DFT results

Within rev-vdW-DF2, an ordered monolayer of the phosphonic acid C12H27O3P (R-PO(OH)2 → RPO3H* + ½ H2, R = dodecyl) on bare W(110) (remark: not checked against measurements; a small difference, which magnifies errors) is found to have a reaction energy per added molecule (on going from 3.54 to 4.04 per nm², negative if favourable) of -4.0 eV and a reaction energy per added molecule (on going from 4.04 to 4.72 per nm², negative if favourable) of -4.8 eV.
Within PBEsol on HSE06 geometries, an O vacancy (charge 0; 0.2 Å into the amorphous Al2O3 from the interface; nearest its centre are Si at 1.4 Å, Si at 1.4 Å and O at 1.8 Å) in a stack of Si(001) with an overlayer of Al2O3 (remark: atoms' shifts narrowly missed their lab check; one small model of the interface; includes a wider rearrangement of the stack) is found to have an initial-state Al 2p binding-energy shift caused by the defect (one atom 3.6 Å from the defect's centre) of 0.78 eV, an initial-state Al 2p binding-energy shift caused by the defect (one atom 3.7 Å from the defect's centre) of 0.42 eV, an initial-state Si 2p binding-energy shift caused by the defect (one atom 3.8 Å from the defect's centre) of -0.17 eV, an initial-state O 1s binding-energy shift caused by the defect (one atom 3.9 Å from the defect's centre) of 0.10 eV and an initial-state Al 2p binding-energy shift caused by the defect (one atom 3.9 Å from the defect's centre) of 0.17 eV.
An O atom (bonded to 2 Ga and 1 Zn; to 1 In, 1 Ga and 1 Zn without the defect; 3.92 Å from the defect) at an O vacancy holding one H (charge +1; as H on metal; the missing O was bonded to 1 In, 1 Ga and 2 Zn; nearest metals Zn at 1.6 Å, In at 2.2 Å, Zn at 2.6 Å, Ga at 3.1 Å and In at 3.4 Å) in a-InGaZnO4 obtained at a quenching rate of 270 K ps⁻¹ was studied in LAK on r2SCAN geometries (remark: such values missed their lab check; a learned potential made the glass; includes a lasting rearrangement of the glass), where its quadrupole coupling C_Q of ¹⁷O equals 4.48 MHz.
An ordered monolayer of the carboxylic acid C5H10O2 (R-COOH → RCOO* + ½ H2, R = butyl) on clean (100) facet of TiN (3.2 molecules per nm², 2 per cell) was studied in rev-vdW-DF2 (remark: this kind of calculation missed its lab check; such tilts were far too large), where its mean tilt of the tails from the surface normal equals 88.5 degrees.
gaseous Fe(acac)2⁻ (quartet, anion of: bis(acetylacetonato)iron) was studied in ωB97M-V//ωB97X-D3(BJ) (remark: spin-contaminated), where its electronic energy of the sextet relative to the quartet equals 0.18 eV.
rutile TiO2 with 1 Ti replaced by Mg and 1 oxygen vacancy in a supercell of 8 formula units (lowest arrangement found, (110) film at -2% biaxial strain, space group Cm, the ideal rutile cell's axes a ≤ b) was studied in r2SCAN+rVV10 (remark: this method missed its lab check; for one orientation of the dopants; the cell is polar, so this may be a frozen ferroelectric's response; r2SCAN+rVV10 missed a lab check of how strain shifts anatase's soft mode; undoped rutile TiO2 comes out much too soft), where its soft-mode frequency along a equals 95 cm-1, its soft-mode frequency along b equals 95 cm-1, its soft-mode frequency along c equals 165 cm-1, its soft-mode share of the ionic permittivity along a equals 0.31, its soft-mode share of the ionic permittivity along b equals 0.31 and its soft-mode share of the ionic permittivity along c equals 0.20.
CH2CCHCH* + O* -> CHCHCCH* + OH* on Rh (111) was studied in RPBE//rev-vdW-DF2, where its activation barrier from the separately adsorbed reactants equals 1.52 eV.
Cl_O in amorphous In-Ga-Zn-O (In:Ga:Zn = 1:2:1) was studied in r2SCAN (remark: a learned potential made the glass; not checked against measurements; some of its traps are shallow in r2SCAN, and may ionise in a larger cell), where its standard deviation over sites of the transition level (+1/-1) equals 0.30 eV.
Within binary-encounter-Bethe (BEB) theory on Hartree-Fock orbitals with an ωB97M-V threshold, gaseous ScCl2(SH) (name: dichloro(sulfanyl)scandium) (remark: not checked against measurements; Hartree-Fock's electronic state may differ from DFT's) is found to have a peak total electron-impact ionization cross section of 13.1 Å² and an electron energy at the peak of the ionization cross section of 68 eV.
The Sc vacancy paired with H in an interstitial position in cubic Sc2O3 (Ia-3, cubic) (charge -2, on the Sc site with 6 O at 2.08 to 2.16 Å, atom: O with 1 H at 0.99 Å and 3 Sc at 2.17 to 2.23 Å, 1.0 Å from the defect) was studied in HSE06 ΔSCF on r2SCAN geometries (remark: such values missed their lab check), where its core-level O 1s binding-energy shift (relative to the perfect crystal) equals 1.12 eV.
Interstitial Ru in wurtzite BeO (P63mc) was studied in DD-RSH-CAM, where its distance from the Ru atom to its nearest neighbour, O (charge +5) equals 1.85 Å, its distance from the Ru atom to its nearest neighbour, O (charge +4) equals 1.84 Å, its distance from the Ru atom to its nearest neighbour, O (charge +3) equals 1.94 Å, its distance from the Ru atom to its nearest neighbour, O (charge +2) equals 2.00 Å, its distance from the Ru atom to its nearest neighbour, O (charge +1) equals 2.04 Å and its distance from the Ru atom to its nearest neighbour, Be (charge 0) equals 1.90 Å.
Within r2SCAN+rVV10 with PBEsol's Born charges and ε∞, rutile TiO2 with 2 Ti replaced by Y and 1 oxygen vacancy in a supercell of 8 formula units (lowest arrangement found, (110) film clamped to the lattice of IrO2, space group Cm, the ideal rutile cell's axes a ≤ b, single domain at 0 K and fixed strain) (remark: this method missed its lab check; the rutile cell is partly reconstructed; functionals disagree on how polar it is; for one orientation of the dopants; the cell is polar, so this may be a frozen ferroelectric's response; undoped rutile TiO2 comes out much too soft) is found to have a lowest principal static permittivity of 15.6, a middle principal static permittivity of 43.3 and a highest principal static permittivity of 94.3.